[LAK on r2SCAN geometries] a-InGaZnO₄ (cooling rate 270 K/ps), Zn atom (neighbours O at 1.88, 1.96, 2.00 and 2.00 Å; nearest metal In at 3.07 Å; 2.68 Å from the defect) at interstitial H (charge 0; as H on metal; nearest metals Zn at 1.8 Å, Ga at 2.0 Å, Zn at 2.7 Å, In at 3.1 Å and Ga at 3.1 Å) (remark: a learned potential made the glass; the structure isn't a minimum in HSE06; this form is never the stable one in HSE06): s-orbital spin population in the atom's PAW sphere = -0.002 electrons, p component of the local spin magnetization in the PAW sphere = -0.002 electrons, l = 2 spin population in the atom's PAW augmentation sphere = 0.001 electrons